Calculations on Ti$_{4}$Ga$_{3}$ (P6/mmm) with LDA yield a calculated band gap of 0.0 eV.

Calculations on ordered Mg$_{0.5}$Cd$_{0.25}$Zn$_{0.25}$Te (Pmm2) with MN12-SX yield a calculated band gap of 2.4 eV.

Calculations on V2PtS2Se4 (P3m1) with rVV10 yield a calculated band gap of 0.0 eV.

With HSE06, we obtain for IrPt2 (P-3m1) a calculated band gap of 0.0 eV.

Calculations on HfMoS$_{3}$Te (P3m1) ((0001) in-plane biaxial strain of +1.6%, no out-of-plane cell relaxation) with r²SCAN yield a calculated band gap of 0.0 eV.

With r²SCAN50+SOC, we obtain for ordered Cs$_{0.2}$Rb$_{0.8}$F (C2/m) a calculated band gap of 11.0 eV.

Calculations on ordered In$_{0.5}$Ga$_{0.5}$BN$_{2}$ (I$\bar{4}$2m) (uniaxially strained by +1.6% along [001], zero transverse strain) with HSE06 yield a calculated band gap of 3.1 eV.

With PBEsol, we obtain for LiInTe2 (R-3m) a calculated band gap of 0.0 eV. As measured, LiInTe2 (tetragonal, I-42d) has a band gap of 1.5 eV (direct).

Calculations on LaNiGe2Si (I4mm) with r²SCAN yield a calculated band gap of 0.0 eV.

Calculations on BeCdSi$_{2}$As$_{4}$ (I$\bar{4}$) (uniaxially strained by -2.25% along [001], zero transverse strain) with WC yield a calculated band gap of 1.1 eV.

With HSE12, we obtain for Zn$_{2}$CdS$_{2}$Se (P3m1) (remark: doubtful) a calculated band gap of 0.5 eV.

Calculations on ordered AlAs$_{0.2}$Sb$_{0.8}$ (I$\bar{4}$) (at 1 GPa) with PBEsol yield a calculated band gap of 1.1 eV.